A slab cut parallel to the (100) plane of InZnAu4Sr (about 7 Å thick, with Ag for the outermost Au) was studied in PBEsol, where its density of states within about 0.2 eV of the Fermi level equals 0.354 states/eV per atom.